Computed values

MACE-MPA-0 (machine-learned potential) run on InGaPAs [R3m], +1.5% uniaxial strain along [11-20] finished: volume = 25.4 Å³ per atom
DFT-PBEsol run on Fe2Ni5 [R-3m], +1.5% biaxial strain in the (11-20) plane, other dimensions held finished: density of electronic states g(E) within roughly 0.2 eV on either side of the Fermi level = 1.356 states/eV per atom, spin polarization near the Fermi level = -63.65 %, largest local magnetic moment (spin contribution) = 2.465 Bohr magnetons, E_strained − E_unstrained = 6.835 meV per atom, mean in-plane stress (negative in compression) = 6.775 GPa
MS2 run on PbTiO2S [P4/mmm] (remark: doubtful) finished: CBM effective mass = 0.61 mₑ
DFT-PBEsol run on Ca3GeS [Pnma] finished: longitudinal sound speed in the polycrystalline material = 5.135 km/s, transverse elastic wave velocity in the polycrystal = 2.831 km/s, Debye temperature ΘD from the average sound velocity = 313.6 K
DFT (LDA) run on PdNi3Ge4 [Pm], -2% uniaxial strain along [100] finished: density of electronic states g(E) within roughly 0.2 eV on either side of the Fermi level = 0.328 states/eV per atom
SevenNet-l3i5 (machine-learned potential) run on Mn2FePd [P4/mmm] finished: bulk modulus B0 = 180 GPa
DFT-r2SCAN run on Sc4O4TeSe [Cmmm] finished: calculated lowest direct band-gap energy E_dir = 1.431 eV
PW91 run on TiGa3O6 [R3], on the lattice of TiIn3O6 finished: density of electronic states g(E) within roughly 0.2 eV on either side of the Fermi level = 0.202 states/eV per atom